DFT results

- trigonal ZrCu2P2 in P-3m1: r²SCAN rigidity modulus 67 GPa, Young's modulus of elasticity 173 GPa
- tetragonal Fe3Ir2 in I4/mmm: r²SCAN rigidity modulus 92 GPa, Young's modulus of elasticity 243 GPa
- orthorhombic ZrMnGe in Pnma: r²SCAN rigidity modulus 86 GPa, Young's modulus of elasticity 208 GPa
- orthorhombic RbLiO in Pnma: r²SCAN rigidity modulus 13 GPa, Young's modulus of elasticity 35 GPa